DFT results

Q: What does LC-ωPBE-D3(BJ)/SMD//B3LYP-D4 with no outer waters and a literature proton hydration energy give for the electrode reaction [Ni(NH3)(H2O)5]³⁺ + e⁻ ⇄ [Ni(NH3)(H2O)5]²⁺ (aqueous) (remark: the same calculation in ωB97M-V/SMD missed its lab check; the method's mean absolute error on like measurements is 0.44 V)?
A: The E° vs SHE is 3.15 V.

Task: estimate the ωB97M-V/SMD//B3LYP-D4 with no outer waters and a literature proton hydration energy result for aqueous [CuF(H2O)5]²⁺ + e⁻ = [CuF(H2O)5]⁺ (remark: this method missed its lab check; the method's mean absolute error on like measurements is 0.49 V).
Answer: E° vs SHE 3.39 V